Simulation summary

When monoclinic La$_{6}$RhAu$_{2}$C in P2$_{1}$/c is calculated with r²SCAN, the density of states at the Fermi energy including spin-orbit interaction is 0.90 per eV per atom.

We ran r²SCAN on SrPt2Al4 in Pnma and found that its density of states at the Fermi energy including spin-orbit interaction is 0.35 per eV per atom.

When orthorhombic Rh$_{2}$PtSb in Immm is calculated with r²SCAN, the density of states at the Fermi energy including spin-orbit interaction is 1.10 per eV per atom.

We ran r²SCAN on orthorhombic YSc$_{3}$Pt$_{2}$ in Pmc2$_{1}$ and found that its density of states at the Fermi energy including spin-orbit interaction is 0.93 per eV per atom and its cohesive energy with SOC is 5.44 eV atom⁻¹.

We ran r²SCAN on Au4In3 in I4/mmm and found that its density of states at the Fermi energy including spin-orbit interaction is 0.26 per eV per atom.

We ran r²SCAN+rVV10 on LaY2ScSb4 in P2/m and found that its density of states at the Fermi energy including spin-orbit interaction is 0.13 per eV per atom.

We ran r²SCAN+rVV10 on monoclinic RbAgVTe$_{3}$ in P2$_{1}$/m and found that its density of states at the Fermi energy including spin-orbit interaction is 0.35 per eV per atom.

We ran r²SCAN on tetragonal Ta$_{4}$WRu in P4/mmm and found that its density of states at the Fermi energy including spin-orbit interaction is 0.49 per eV per atom and its cohesive energy with SOC is 7.56 eV atom⁻¹.

When monoclinic Ac$_{2}$BiNiO$_{6}$ in C2/m is calculated with r²SCAN+U, the density of states at the Fermi energy including spin-orbit interaction is 0.13 per eV per atom.

We ran r²SCAN on orthorhombic Mg$_{3}$IrAg$_{2}$ in Cmmm and found that its density of states at the Fermi energy including spin-orbit interaction is 0.32 per eV per atom.

When tetragonal zirconium diantimonide in I4/mcm is calculated with r²SCAN, the density of states at the Fermi energy including spin-orbit interaction is 0.13 per eV per atom.

When ThIrBC in P4/nmm is calculated with r²SCAN, the density of states at the Fermi energy including spin-orbit interaction is 0.23 per eV per atom.